DFT results

Formula & Space group & System & Theory & Remark & Result \\
\hline
monoclinic WTi$_4$ & C2/m, monoclinic & - & EAM (force field) & without LO-TO splitting & highest phonon wavenumber at q = 0 (without LO–TO splitting) 297 cm^-1 \\
trigonal Na$_2$CdS$_2$ & P3m1, trigonal & - & DFT-PBEsol & - & elastic tensor component C$_{13}$ 20.20 GPa; elastic tensor component C$_{33}$ 38.05 GPa; elastic tensor component C$_{44}$ 17.37 GPa; Poisson's ratio (Voigt–Reuss–Hill average) 0.295; longitudinal acoustic velocity (polycrystalline average) 4.047 km s⁻¹; transverse elastic wave velocity in the polycrystal 2.180 km s⁻¹ \\
tetragonal Cs$_2$TaSI$_5$ & I4mm, tetragonal & - & DFT (LDA) & - & volume 36.9 Å^3/atom \\
monoclinic selenium tetrafluoride (SeF$_4$) & P2$_1$, monoclinic & at 0.5 gigapascals & rVV10 & without LO-TO splitting & highest phonon wavenumber at q = 0 (without LO–TO splitting) 659 cm^-1 \\
hexagonal ZrNiAs & P6$_3$/mmc, hexagonal & - & hybrid DFT (HSE06) & without LO-TO splitting & highest phonon wavenumber at q = 0 (without LO–TO splitting) 335 cm^-1 \\
monoclinic Cs$_3$KAu$_2$AsP & Pm, monoclinic & - & DFT (r2SCAN) & - & mean interatomic distance between phosphorus and its 2 nearest neighbouring atoms 2.389 Å; mean interatomic distance between arsenic and its 2 nearest neighbouring atoms 2.510 Å \\
tetragonal SnGeSi$_4$ & I$\bar{4}$m2, tetragonal & - & DFT (r2SCAN) & - & hole conductivity effective mass (directional harmonic mean) 0.165 m0 \\
Mg2Cd2HgS5 & Imm2 & - & DFT-PBEsol & - & transverse elastic wave velocity in the polycrystal 1.979 km s⁻¹; Debye temperature from elastic constants 230.5 K \\
Nb3IrRu2 & P4/mmm & - & hybrid DFT (HSE06) & - & volume 15.7 Å^3/atom \\
rhombohedral Al$_5$P$_4$Sb & R3m, rhombohedral & - & AM05 & - & electronic DOS in a window of about ±0.2 eV centered on the Fermi energy 0.041 states/eV per atom \\
HfCu2Zn & P4/mmm & on the lattice of HfIr2Zn & DFT (LDA) & doubtful & average band velocity magnitude at E$_F$ 3.524 10⁵ m/s \\
orthorhombic Mg$_2$OS & Pmmn, orthorhombic & +1.6% biaxial strain parallel to (001) & hybrid DFT (HSE06) & - & computed band gap E$_g$ 4.28 eV \\
monoclinic Lu$_2$HfO$_5$ & C2/c, monoclinic & - & SevenNet-l3i5 (machine-learned potential) & - & lowest zone-center optical phonon frequency (negative if imaginary) 80.61 cm^-1 \\
tetragonal Pt$_4$Pd$_6$LiAg & I4/mmm, tetragonal & - & DFT (r2SCAN) & - & electronic DOS in a window of about ±0.4 eV centered on the Fermi energy 1.210 states/eV per atom \\
rhombohedral ZrMoC$_2$ & R3m, rhombohedral & - & BLYP & - & enthalpy of formation -0.50 eV per atom \\
orthorhombic TiPt$_4$Al & Cmmm, orthorhombic & +3% biaxial strain parallel to (001) & DFT (r2SCAN) & - & electronic DOS in a window of about ±0.2 eV centered on the Fermi energy 0.396 states/eV per atom; strain-induced change in total energy 13.87 meV atom⁻¹; mean in-plane normal stress in the tension-positive convention 4.670 GPa \\
tetragonal Be$_2$CdPbSe$_4$ & I$\bar{4}$, tetragonal & - & DFT (LDA) & - & volume 22.6 Å^3/atom \\
MgPbSeS & I41md & - & PET-MAD-S 1.6 (machine-learned potential) & without LO-TO splitting & highest phonon wavenumber at q = 0 (without LO–TO splitting) 286 cm^-1 \\
orthorhombic ScInZnSe$_3$ & Cmcm, orthorhombic & +1% biaxial strain parallel to (010) & r2SCANh & - & volume 25.2 Å^3/atom \\
hexagonal tantalum digermanide (TaGe$_2$) & P6$_2$22, hexagonal & at 10 gigapascals & DFT (LDA) & - & electronic DOS in a window of about ±0.2 eV centered on the Fermi energy 0.361 states/eV per atom \\
CuAl2-type iron digermanide & - & - & DFT-PBEsol & without LO-TO splitting & highest phonon wavenumber at q = 0 (without LO–TO splitting) 309 cm^-1 \\
TaZr2Mn & Immm & on the lattice of TaNb2Mn & HISS & - & electronic DOS in a window of about ±0.2 eV centered on the Fermi energy 0.556 states/eV per atom; average band velocity magnitude at E$_F$ 4.460 10⁵ m/s \\
orthorhombic MgZrTiO$_5$ & Cmc2$_1$, orthorhombic & at 8 gigapascals & DFT (r2SCAN) & - & volume 11.9 Å^3/atom \\
Ta2Nb2Pt & Cm & - & hybrid DFT (HSE06) & - & volume 17.3 Å^3/atom \\